compound	space group	system	method	remark	result
CuPdO2	#98	temperature: 300	Boltzmann equation in r2SCAN+U	without scattering by spins	average lattice thermal conductivity at 300 K (r2SCAN+U) 59.9 W m⁻¹ K⁻¹; lattice thermal conductivity along the least conductive direction at 300 K (BTE, r2SCAN+U) 57.63 W m⁻¹ K⁻¹; r2SCAN+U Boltzmann-transport phonon thermal conductivity anisotropy factor (highest/lowest direction) at T = 300 K 1.06
WMo2Se2S4	#156	-	HSE06+D3	-	cell volume per atom 17.9 Å3/atom
Pt3AgIn6	#164	-	PBEsol	-	modulus of rigidity (G) 29 GPa; Young's modulus E 79 GPa
Na4Zn3V3O12Cl	#218	-	G₀W₀@r2SCAN	-	calculated difference between the direct and fundamental G0W0 band gaps without excitonic effects 0.00 eV
ZnSnTeO6	P42nm	-	G₀W₀@r2SCAN (with r2SCAN's spin-orbit coupling added)	-	calculated direct bandgap Eg,dir (G0W0 with SOC) 3.18 eV; calculated difference between the direct and fundamental band gaps (G0W0+SOC) 0.00 eV
MgHg2	I4/mmm	-	r2SCAN	-	density ρ 10.84 g/cm^3; cohesive energy Ec 1.01 eV per atom; N(EF) 0.255 per eV per atom
bismuth disulfide (BiS2)	#12	wavelength: 530, thickness: 500, diameter: 5, bias: 0, gap: HSE06, bands: semilocal	HSE06, with r2SCAN's spin-orbit correction	-	calculated photodiode band gap 1.36 eV
CuZnFe2S4	#121	-	r2SCAN	-	maximum local magnetic moment 3.31 μ_B; Js 0.00 T; unsigned degree of spin polarisation at EF 0.00 %; energy of the lowest non-ferromagnetic order relative to the ferromagnetic state -233.4 meV per magnetic atom
Sr4Re6O19	Pn-3	-	r2SCAN	-	enthalpy of formation -2.18 eV per atom
BaAu2Ge2(101)	#139	-	r2SCAN	-	work function Φ 2.85 eV
Ca2InGa2GeSi2O12F	#11	-	r2SCAN	-	electron density-of-states effective mass 0.46 m0; hole density-of-states effective mass 18.25 m0; minimum energy separation to the next conduction band for states near the CBM 1.51 eV; m*e along the lightest axis 0.41 m0; heaviest principal electron mass 0.54 m0; splitting between the lowest and next conduction bands at the conduction band minimum 1.66 eV
Ra2SiO4	P-3m1	(01-11) surface	r2SCAN	-	surface energy per unit area 0.49 J/m2
PbPdO2	I4/mmm	-	r2SCAN	-	magnetic moment per atom 0.00 Bohr magnetons per atom
Ba12Hf6Zr5TiO36	#164	-	r2SCAN	-	magnetic moment per atom 0.00 Bohr magnetons per atom
CaB3C	#127	-	r2SCAN	-	current spin polarisation (positive for majority spin) 0.00 %; lowest plasma frequency ωp along any direction 3.65 eV; highest Drude plasma frequency along any direction 4.54 eV; ρ × λ 23.3 10⁻¹⁶ Ω m²; best-axis resistivity scaling figure of merit ρ0 × λ 18.1 10⁻¹⁶ Ω m²; highest ρλ among the transport axes 27.2 10⁻¹⁶ Ω m²
Ag3CdIn4	Amm2	-	r2SCAN+rVV10	-	density ρ 8.86 g/cm^3; E_hull (compound itself excluded from the hull) 79 meV per atom; cohesive energy Ec 2.64 eV per atom; N(EF) 0.32 per eV per atom